We ran PBEsol on the band of the bend of SiH bonded to three Si (2 modes per cell) at the reacting site after the step Si2H6(g) → Si2H5* + H* (at the two atoms of one dimer (bare Si and bare Si)) on (001) face of silicon (2×1 structure, rest of the surface covered with H) (supercell cross-section 2.4 nm²) (remark: not checked against measurements; the product may have lower forms) and found that its infrared intensity I_⊥ (per cell, field perpendicular to the surface plane) is 0.3 km/mol.